{"formula": "TiAlSi", "sg": "P3212", "xc": "PET-OMat-S (machine-learned potential)", "remark": "doubtful: the cell is unstable against strain in DFT", "stiffness matrix element C11 [GPa]": 190.1, "stiffness matrix element C12 [GPa]": 54.02, "stiffness matrix element C13 [GPa]": 66.84, "stiffness matrix element C33 [GPa]": 269.9, "stiffness matrix element C44 [GPa]": -0.17}
{"formula": "Ga2CuPd3", "sg": "P4/mmm, #123", "xc": "DFT-PBEsol", "remark": "doubtful: the cell is unstable against strain in DFT", "stiffness matrix element C11 [GPa]": 173.4, "stiffness matrix element C12 [GPa]": 191.3, "stiffness matrix element C13 [GPa]": 140.3, "stiffness matrix element C33 [GPa]": 255.0, "stiffness matrix element C44 [GPa]": 53.28}
{"formula": "MgHg2PbS4", "sg": "I-4, #82", "xc": "PET-MAD-S 1.6 (machine-learned potential)", "stiffness matrix element C11 [GPa]": 56.76, "stiffness matrix element C12 [GPa]": 47.15, "stiffness matrix element C13 [GPa]": 47.56, "stiffness matrix element C33 [GPa]": 59.64, "stiffness matrix element C44 [GPa]": -3.63, "maximum zone-centre phonon frequency ω_max of the modelled cell [cm-1]": 319.8}
{"formula": "NaIn2ClBr2", "sg": "I4/mmm", "xc": "DFT-HSE06", "remark": "doubtful: the cell is unstable against strain in DFT", "stiffness matrix element C11 [GPa]": 22.38, "stiffness matrix element C12 [GPa]": 14.73, "stiffness matrix element C13 [GPa]": 4.73, "stiffness matrix element C33 [GPa]": 13.88, "stiffness matrix element C44 [GPa]": -0.95}
{"formula": "Ti2Hf2As", "sg": "P-3m1, #164", "xc": "MACE-MPA-0 (machine-learned potential)", "stiffness matrix element C11 [GPa]": 105.4, "stiffness matrix element C12 [GPa]": 95.23, "stiffness matrix element C13 [GPa]": 92.39, "stiffness matrix element C33 [GPa]": 156.1, "stiffness matrix element C44 [GPa]": 43.93}
{"formula": "BiOsBa2O6", "sg": "R-3, #148", "xc": "HISS", "remark": "not the ground state", "stiffness matrix element C11 [GPa]": 187.3, "stiffness matrix element C12 [GPa]": 167.8, "stiffness matrix element C13 [GPa]": 114.0, "stiffness matrix element C33 [GPa]": 209.9, "stiffness matrix element C44 [GPa]": 41.60, "largest on-site spin moment [μ_B]": 1.770}
{"formula": "Cu2RhMo", "sg": "P4/mmm, #123", "xc": "DFT-PBEsol", "remark": "doubtful: the cell is unstable against strain in DFT", "stiffness matrix element C11 [GPa]": 305.8, "stiffness matrix element C12 [GPa]": 200.8, "stiffness matrix element C13 [GPa]": 202.6, "stiffness matrix element C33 [GPa]": 225.8, "stiffness matrix element C44 [GPa]": 98.95}
{"formula": "GaLuRb2Br6", "sg": "R-3, #148", "xc": "DFT-PBEsol", "remark": "doubtful: the cell is unstable against strain in DFT", "stiffness matrix element C11 [GPa]": 25.72, "stiffness matrix element C12 [GPa]": 19.72, "stiffness matrix element C13 [GPa]": 11.99, "stiffness matrix element C33 [GPa]": 16.94, "stiffness matrix element C44 [GPa]": -7.96}
{"formula": "Ag3Hg4", "sg": "I4/mmm, #139", "xc": "PET-OMat-S (machine-learned potential)", "stiffness matrix element C11 [GPa]": 70.96, "stiffness matrix element C12 [GPa]": 41.13, "stiffness matrix element C13 [GPa]": 44.99, "stiffness matrix element C33 [GPa]": 57.00, "stiffness matrix element C44 [GPa]": -0.36}
{"formula": "CuCo2Si2", "sg": "P4/mbm, #127", "xc": "MACE-MPA-0 (machine-learned potential)", "stiffness matrix element C11 [GPa]": 167.8, "stiffness matrix element C12 [GPa]": 276.9, "stiffness matrix element C13 [GPa]": 131.2, "stiffness matrix element C33 [GPa]": 384.4, "stiffness matrix element C44 [GPa]": 81.93}
{"formula": "HfNb2", "sg": "P-6m2", "xc": "MACE-MPA-0 (machine-learned potential)", "stiffness matrix element C11 [GPa]": 197.6, "stiffness matrix element C12 [GPa]": 131.1, "stiffness matrix element C13 [GPa]": 115.1, "stiffness matrix element C33 [GPa]": 204.8, "stiffness matrix element C44 [GPa]": -7.17}
{"formula": "LaTaNbPt2", "sg": "I-4m2", "xc": "DFT-PBEsol", "remark": "doubtful: the cell is unstable against strain in DFT", "stiffness matrix element C11 [GPa]": 150.7, "stiffness matrix element C12 [GPa]": 107.0, "stiffness matrix element C13 [GPa]": 160.0, "stiffness matrix element C33 [GPa]": 199.9, "stiffness matrix element C44 [GPa]": -20.03}
{"formula": "Ir2Nb", "sg": "I4/mmm, #139", "xc": "DFT-PBEsol", "remark": "doubtful: the cell is unstable against strain in DFT", "stiffness matrix element C11 [GPa]": 246.4, "stiffness matrix element C12 [GPa]": 386.8, "stiffness matrix element C13 [GPa]": 221.1, "stiffness matrix element C33 [GPa]": 460.9, "stiffness matrix element C44 [GPa]": 93.24}
{"formula": "AgPdTi2", "sg": "Fm-3m, #225", "xc": "MACE-MPA-0 (machine-learned potential)", "remark": "doubtful: the cell is unstable against strain in DFT", "stiffness matrix element C11 [GPa]": 113.4, "stiffness matrix element C12 [GPa]": 120.6, "stiffness matrix element C44 [GPa]": 51.36}
{"formula": "Ag2CuZr", "sg": "I-4m2, #119", "xc": "EAM (force field)", "stiffness matrix element C11 [GPa]": 161.4, "stiffness matrix element C12 [GPa]": 55.68, "stiffness matrix element C13 [GPa]": 106.9, "stiffness matrix element C33 [GPa]": 106.4, "stiffness matrix element C44 [GPa]": 48.60}
{"formula": "IrCdKH6", "sg": "F-43m, #216", "xc": "DFT-PBEsol", "remark": "doubtful: the cell is unstable against strain in DFT", "stiffness matrix element C11 [GPa]": 84.74, "stiffness matrix element C12 [GPa]": 31.43, "stiffness matrix element C44 [GPa]": -58.96}
{"formula": "Cu2MgSbS4", "sg": "I-42m, #121", "xc": "PET-OMat-S (machine-learned potential)", "stiffness matrix element C11 [GPa]": 76.08, "stiffness matrix element C12 [GPa]": 55.01, "stiffness matrix element C13 [GPa]": 50.59, "stiffness matrix element C33 [GPa]": 77.61, "stiffness matrix element C44 [GPa]": -1.88}
{"formula": "TmBi2S4Br", "sg": "P4/mmm", "xc": "MACE-MPA-0 (machine-learned potential)", "remark": "doubtful: the cell is unstable against strain in DFT", "stiffness matrix element C11 [GPa]": 87.55, "stiffness matrix element C12 [GPa]": 65.78, "stiffness matrix element C13 [GPa]": 29.37, "stiffness matrix element C33 [GPa]": 74.35, "stiffness matrix element C44 [GPa]": -20.37}
{"formula": "VNi", "sg": "Pm-3m, #221", "xc": "DFT-HSE06", "remark": "doubtful: the cell is unstable against strain in DFT", "stiffness matrix element C11 [GPa]": 164.4, "stiffness matrix element C12 [GPa]": 383.5, "stiffness matrix element C44 [GPa]": -22.13}
{"formula": "PbZn2BeTe4", "sg": "P-42m, #111", "xc": "PET-OMat-S (machine-learned potential)", "remark": "doubtful: the cell is unstable against strain in DFT", "stiffness matrix element C11 [GPa]": 52.70, "stiffness matrix element C12 [GPa]": 32.85, "stiffness matrix element C13 [GPa]": 30.79, "stiffness matrix element C33 [GPa]": 42.81, "stiffness matrix element C44 [GPa]": 6.58}
{"formula": "KNaRbIrH6", "sg": "F-43m", "xc": "DFT (LDA)", "remark": "doubtful: the cell is unstable against strain in DFT", "stiffness matrix element C11 [GPa]": 82.44, "stiffness matrix element C12 [GPa]": 9.00, "stiffness matrix element C44 [GPa]": -35.14}
{"formula": "GdScCu2O2Te2", "sg": "P4mm", "xc": "MACE-MPA-0 (machine-learned potential)", "stiffness matrix element C11 [GPa]": 129.6, "stiffness matrix element C12 [GPa]": 36.50, "stiffness matrix element C13 [GPa]": 45.95, "stiffness matrix element C33 [GPa]": 91.74, "stiffness matrix element C44 [GPa]": -16.30}
{"formula": "Ag2MnSbS4", "sg": "I-42m", "xc": "DFT-PBEsol", "remark": "doubtful: the cell is unstable against strain in DFT", "stiffness matrix element C11 [GPa]": 75.93, "stiffness matrix element C12 [GPa]": 62.67, "stiffness matrix element C13 [GPa]": 56.30, "stiffness matrix element C33 [GPa]": 66.94, "stiffness matrix element C44 [GPa]": 11.19}
{"formula": "NiPd3Si2", "sg": "P-4m2, #115", "xc": "DFT-HSE06", "stiffness matrix element C11 [GPa]": 243.1, "stiffness matrix element C12 [GPa]": 150.3, "stiffness matrix element C13 [GPa]": 126.7, "stiffness matrix element C33 [GPa]": 279.9, "stiffness matrix element C44 [GPa]": 45.19}
{"formula": "Zn2InMo", "sg": "P4/mmm, #123", "xc": "PET-OMat-S (machine-learned potential)", "remark": "doubtful: the cell is unstable against strain in DFT", "stiffness matrix element C11 [GPa]": 154.4, "stiffness matrix element C12 [GPa]": 68.45, "stiffness matrix element C13 [GPa]": 39.15, "stiffness matrix element C33 [GPa]": 95.25, "stiffness matrix element C44 [GPa]": -49.42}
{"formula": "B3Al2N3P2", "sg": "R3m, #160", "xc": "PET-OMat-S (machine-learned potential)", "stiffness matrix element C11 [GPa]": 297.1, "stiffness matrix element C12 [GPa]": 119.8, "stiffness matrix element C13 [GPa]": 33.28, "stiffness matrix element C33 [GPa]": 221.2, "stiffness matrix element C44 [GPa]": -85.80}
{"formula": "NbV", "sg": "Fd-3m, #227", "xc": "MACE-MPA-0 (machine-learned potential)", "stiffness matrix element C11 [GPa]": 238.4, "stiffness matrix element C12 [GPa]": 103.2, "stiffness matrix element C44 [GPa]": -15.77}
{"formula": "TaVC", "sg": "R3m, #160", "xc": "DFT-PBEsol", "remark": "doubtful: the cell is unstable against strain in DFT", "stiffness matrix element C11 [GPa]": 373.8, "stiffness matrix element C12 [GPa]": 140.9, "stiffness matrix element C13 [GPa]": 172.4, "stiffness matrix element C33 [GPa]": 338.5, "stiffness matrix element C44 [GPa]": -57.54}
{"formula": "Si4GePt3", "sg": "R3", "xc": "MACE-MPA-0 (machine-learned potential)", "stiffness matrix element C11 [GPa]": 114.5, "stiffness matrix element C12 [GPa]": 97.63, "stiffness matrix element C13 [GPa]": 69.84, "stiffness matrix element C33 [GPa]": 118.5, "stiffness matrix element C44 [GPa]": -79.08}
{"formula": "Ag2SrTe2", "sg": "P-3m1, #164", "xc": "DFT-PBEsol", "remark": "doubtful: the cell is unstable against strain in DFT", "stiffness matrix element C11 [GPa]": 70.52, "stiffness matrix element C12 [GPa]": 39.33, "stiffness matrix element C13 [GPa]": 34.23, "stiffness matrix element C33 [GPa]": 68.29, "stiffness matrix element C44 [GPa]": -19.69}
{"formula": "Al2RhPt2Ru", "sg": "P-4m2, #115", "xc": "PET-MAD-S 1.6 (machine-learned potential)", "remark": "doubtful: the cell is unstable against strain in DFT", "stiffness matrix element C11 [GPa]": 183.8, "stiffness matrix element C12 [GPa]": 162.8, "stiffness matrix element C13 [GPa]": 157.9, "stiffness matrix element C33 [GPa]": 224.0, "stiffness matrix element C44 [GPa]": -0.92}
{"formula": "PtAu", "sg": "P-6m2, #187", "xc": "DFT-PBEsol", "remark": "doubtful: the cell is unstable against strain in DFT", "stiffness matrix element C11 [GPa]": 124.1, "stiffness matrix element C12 [GPa]": 155.1, "stiffness matrix element C13 [GPa]": 127.0, "stiffness matrix element C33 [GPa]": 370.0, "stiffness matrix element C44 [GPa]": 40.76}